derived from AMSET without the carriers' screening of phonons (r2SCAN's bands fitted to HSE06's, with spin-orbit coupling), and from the phonons' Boltzmann equation (r2SCAN) run on YCuTe2 (yttrium copper telluride) (P3m1, no. 156), temperature: 300 finished: maximum p-type thermoelectric figure of merit at 900 K (κL scaled from 300 K) = 0.81
derived from AMSET without the carriers' screening of phonons (r2SCAN's bands fitted to HSE06's, with spin-orbit coupling), and from the phonons' Boltzmann equation (r2SCAN+rVV10) run on NaBiTeSe (R-3m, no. 166) finished: maximum p-type thermoelectric figure of merit at 900 K (κL scaled from 300 K) = 1.71
derived from AMSET without the carriers' screening of phonons (r2SCAN's bands fitted to HSE06's, with spin-orbit coupling), and from the phonons' Boltzmann equation (r2SCAN) run on La3AlTe6 (lanthanum aluminum telluride) (Cmc2_1, no. 36), temperature: 300 finished: maximum p-type thermoelectric figure of merit at 900 K (κL scaled from 300 K) = 0.5
derived from AMSET without the carriers' screening of phonons (r2SCAN's bands fitted to HSE06's, with spin-orbit coupling), and from the phonons' Boltzmann equation (r2SCAN+rVV10) run on ScGeSbTe4 (Pnma, no. 62), temperature: 300 finished: maximum p-type thermoelectric figure of merit at 900 K (κL scaled from 300 K) = 1.10
derived from AMSET without the carriers' screening of phonons (r2SCAN's bands fitted to HSE06's, with spin-orbit coupling), and from the phonons' Boltzmann equation (r2SCAN+rVV10) run on Cd2ZnSe3 (Imm2) finished: maximum p-type thermoelectric figure of merit at 900 K (κL scaled from 300 K) = 0.59
derived from AMSET without the carriers' screening of phonons (r2SCAN's bands fitted to HSE06's, with spin-orbit coupling), and from the phonons' Boltzmann equation (r2SCAN) run on Mg2HgTe3 (magnesium mercury telluride) (Fdd2, no. 43), temperature: 300 finished: maximum p-type thermoelectric figure of merit at 900 K (κL scaled from 300 K) = 1.32
derived from AMSET without the carriers' screening of phonons (r2SCAN's bands fitted to HSE06's, with spin-orbit coupling), and from the phonons' Boltzmann equation (r2SCAN+rVV10) run on Ge2As3P (Cm), temperature: 300 finished: maximum p-type thermoelectric figure of merit at 900 K (κL scaled from 300 K) = 1.01
derived from AMSET without the carriers' screening of phonons (r2SCAN's bands fitted to HSE06's, with spin-orbit coupling), and from the phonons' Boltzmann equation (r2SCAN) run on Ag2MgGeTe4 (I-42m, no. 121), temperature: 900, bands: hse06, carriers: holes, doping: 19 finished: maximum p-type thermoelectric figure of merit at 900 K (κL scaled from 300 K) = 2.10